First-principles data

Task: estimate the GGA-PBEsol result for Cs6OBrCl3 (space group R-3c).
Answer: mean atomic volume 38.2 Å³/atom